## the reaction SiI3CH2CHCH2* → SiI2CH2CHCH2* + I* on Co/Si-terminated CoSi2(110)
optB88-vdW//rev-vdW-DF2 results
remark: the same calculation in rev-vdW-DF2 missed its lab check
activation barrier from the adsorbed reactant: 0.64 eV
energy of the transition state relative to the gas-phase reactant: -1.19 eV

## SiBr3Cl* → SiBr2Cl* + Br* on Si-terminated HfSi(210) (b < c < a)
RPBE//rev-vdW-DF2 results
remark: the reactant is unbound in this method, so this means little
activation barrier from the adsorbed reactant: 0.24 eV

## reaction SiHF* → SiF* + H* on Si-terminated ZrSi2(021) (axes c < a < b)
r2SCAN+rVV10//rev-vdW-DF2 results
remark: the same calculation in rev-vdW-DF2 missed its lab check; the barrier may be too low, as DFT didn't follow the whole path
activation barrier from the adsorbed reactant: 0.17 eV

## reaction Rh(CH2CHCHCH2)(Cp)* → Rh(CH2CHCHCH2)* + (Cp)* on Rh(100)
rev-vdW-DF2 results
remark: this method missed its lab check; an adsorbate's ring lies on the surface, and has nearly left its metal; it probably has a faster way to split
activation barrier from the adsorbed reactant: 0.68 eV